DFT results

Task: estimate the DFT-PBEsol result for RbLi2BN2 (I4/mmm, tetragonal) (remark: doubtful: two programs disagree under PBEsol).
Answer: lattice contribution to the c-axis thermal conductivity at room temperature 2.381 W m-1 K-1